First-principles data

compound & space group & method & remark & magnetic moment [μB per atom] \\
\hline
La$_{3}$Ag$_{3}$Sb$_{4}$ (lanthanum silver antimonide) & I$\bar{4}$3d & r²SCAN+rVV10 & - & 0.0 \\
Tl2Ca11Ge17O48 & P1 & HSE06 hybrid DFT & - & 0.0 \\
Ho2MgRu2Si3 & Cmcm & r2SCAN meta-GGA & 4f moments left out & 0.0 \\
Li3Pd2 & I4/mmm & r²SCAN+D4 & - & 0.0 \\
TiV2N3 & C2/m & r2SCAN meta-GGA & - & 0.0 \\
ZrSnO$_{4}$ (zirconium tin oxide) & P2$_{1}$2$_{1}$2 & DFT (PBEsol) & - & 0.0 \\
tetragonal LiYF$_{4}$ & - & r2SCAN meta-GGA & - & 0.0 \\
Sr$_{4}$Zr$_{2}$TiO$_{8}$Se$_{2}$ & Pc & r2SCAN meta-GGA & - & 0.0 \\
SrSeO$_{4}$ & Ia$\bar{3}$d & DFT (PBEsol) & - & 0.0 \\
BeSiB2N4 & Pmn21 & r2SCAN meta-GGA & - & 0.0 \\
Cu$_{23}$O$_{12}$ (copper oxide) & P$\bar{3}$m1 & r²SCAN+U+rVV10 & the magnetic order is undecided & 0.0 \\
TiNb$_{2}$S$_{6}$ (titanium niobium sulfide) & P6$_{3}$/mcm & vdW-DF3-opt2 & - & 0.0 \\
BaSr$_{2}$AgCdS$_{3}$F$_{3}$ & P$\bar{4}$m2 & r2SCAN meta-GGA & - & 0.0 \\
CsBe4P3 & P4/mmm & r2SCAN meta-GGA & - & 0.0 \\
intermetallic Ta$_{9}$Au$_{2}$ & R$\bar{3}$m & r2SCAN meta-GGA & - & 0.0 \\
Ti$_{3}$Te$_{2}$O$_{12}$ & P321 & r2SCAN meta-GGA & - & 0.0 \\